With r²SCAN, we obtain for PbTi2O6 [Pbcn] a shear modulus μ of 75 GPa and a modulus of elasticity in tension of 199 GPa. With r²SCAN, we obtain for Pd₂SeS [P4̄m2, No. 115] a shear modulus μ of 17 GPa and a modulus of elasticity in tension of 48 GPa. Calculations on Na₂ZnSnO₄ [P2/m, No. 10] with r²SCAN yield a shear modulus μ of 63 GPa and a modulus of elasticity in tension of 158 GPa. With r2SCAN+rVV10, we obtain for Ac₃PbC [Pm3̄m, No. 221] a shear modulus μ of 36 GPa and a modulus of elasticity in tension of 88 GPa. Calculations on ScTe [P6₃/mmc, No. 194] with r²SCAN yield a shear modulus μ of 34 GPa and a modulus of elasticity in tension of 88 GPa. With r²SCAN, we obtain for Ta₄FeGa [P4/mmm, No. 123] a shear modulus μ of 68 GPa and a modulus of elasticity in tension of 182 GPa. With r²SCAN, we obtain for AgHg₂InSe₄ [Cm, No. 8] a shear modulus μ of 13 GPa and a modulus of elasticity in tension of 36 GPa. With r²SCAN, we obtain for TiFeCoSi [F4̄3m, No. 216] a shear modulus μ of 128 GPa and a modulus of elasticity in tension of 319 GPa. Calculations on CrCo₆Ga₅ [P3̄m1, No. 164] with r²SCAN yield a shear modulus μ of 94 GPa and a modulus of elasticity in tension of 242 GPa. Calculations on L12 HfRh₃ with r²SCAN yield a shear modulus μ of 126 GPa and a modulus of elasticity in tension of 321 GPa. Calculations on NaZn₂AlS₄ [I4̄2m, No. 121] with r2SCAN+rVV10 yield a shear modulus μ of 21 GPa and a modulus of elasticity in tension of 58 GPa. With r2SCAN+rVV10, we obtain for BaCuScS₃ [Cmcm, No. 63] a shear modulus μ of 42 GPa and a modulus of elasticity in tension of 104 GPa. With r²SCAN, we obtain for Ga2AlP3 [I-4m2] a shear modulus μ of 56 GPa and a modulus of elasticity in tension of 138 GPa. Calculations on ZnAlSbTe [R3m, No. 160] with PBEsol yield a shear modulus μ of 26 GPa and a modulus of elasticity in tension of 68 GPa. With r²SCAN, we obtain for W₂Fe₂₁C₆ [Fm3̄m, No. 225] a shear modulus μ of 112 GPa and a modulus of elasticity in tension of 292 GPa. Calculations on InSn₂S₄ [C2/m, No. 12] with r2SCAN+rVV10 yield a shear modulus μ of 19 GPa and a modulus of elasticity in tension of 50 GPa.